Computed values

Calculations on infinite-layer SrFeO2 in P4/mmm (temperature: 300, grain: 50) with Boltzmann equation in r2SCAN+U (remark: without scattering by spins) yield a directionally averaged κ_L at room temperature (BTE, r2SCAN+U) of 7.31 W m⁻¹ K⁻¹, a lowest directional κ_L at room temperature (r2SCAN+U, phonon BTE) of 4.82 W m⁻¹ K⁻¹, a κ_L,max/κ_L,min at room temperature from the r²SCAN+U phonon BTE of 1.77 and an orientationally averaged lattice contribution to the thermal conductivity for a crystallite size of 50 nm at room temperature (DFT+U, r2SCAN functional) of 5.1 W m⁻¹ K⁻¹.